Computed values

[PBEsol on r²SCAN+rVV10 geometries] freestanding (001)-oriented HfO2 thin film 6 cation layers thick, cut from the ferroelectric orthorhombic Pca2_1 phase, polar along c, 1×2 in-plane supercell, 2 ion pairs adsorbed (OH⁻ on the positive side, H⁺ on the negative side), 2 substitutional neodymium on hafnium sites and 1 oxygen vacancy per 52 Å² supercell, dopants in the cation plane nearest the negative polar surface (remark: not checked against measurements): solution energy (taking up hexagonal Nd2O3 and giving off monoclinic HfO2) = -0.602 eV per Nd